Calculated properties

Task: estimate the r2SCAN+rVV10 result for the tetragonal Ta3Ge (120) surface (P42/n, no. 86).
Answer: specific surface energy 2.77 J/m²

Q: What does r2SCAN give for the monoclinic In3Rh7 (010) surface (P21/m, no. 11)?
A: The specific surface energy is 1.59 J/m².

Task: estimate the r2SCAN result for the triclinic Bi6Y17SbO36 (210) surface (P1, no. 1) (remark: perhaps lowered by a distortion).
Answer: specific surface energy 0.99 J/m²

Task: estimate the r2SCAN result for the orthorhombic Gd2GeB2O8 (210) surface (Pbcn, no. 60).
Answer: specific surface energy 1.29 J/m²

When InP (F-43m) is measured, the surface energy is 0.86 J/m² ((110) face, fracture surface energy).
Q: What does r2SCAN+rVV10 give for the (210) facet of InP (indium(III) phosphide)?
A: The specific surface energy is 1.06 J/m².

Task: estimate the r2SCAN result for the tetragonal Y2Ba3O6 (103) surface (I4/mmm, no. 139).
Answer: specific surface energy 0.79 J/m²

Task: estimate the r2SCAN+rVV10 result for the (0001) surface of YGa3 (P63/mmc).
Answer: specific surface energy 1.36 J/m²

Task: estimate the r2SCAN+rVV10 result for the orthorhombic TlBeHf (010) surface (Cmcm, no. 63).
Answer: specific surface energy 0.97 J/m²

Task: estimate the r2SCAN result for the (100) surface of ZrTi5N4 (C2/m).
Answer: specific surface energy 1.67 J/m²

Q: What does r2SCAN give for the (010) surface of WMo (Cmmm)?
A: The specific surface energy is 3.28 J/m².

Task: estimate the r2SCAN result for the trigonal Co5Ba5O14 (0001) surface (P-3m1, no. 164).
Answer: specific surface energy 0.79 J/m²

Task: estimate the PBEsol result for the (211) surface of epsilon-Ti2N (P42/mnm).
Answer: specific surface energy 2.78 J/m²